r2SCAN+rVV10 gives the etch step (*Si)(*SiH)2SiH + H2(g) → (*Si)(*SiH)SiH2 + *SiH2 (H2 breaking the Si-Si chain bond) on H-terminated Si(110) (one H per surface Si atom) (in-plane cell area of 1.25 nm²) (remark: not checked against measurements) an energy of adsorption before reaction (negative = favourable) of -0.03 eV and a ΔE_rxn from isolated reactants to product of 0.82 eV.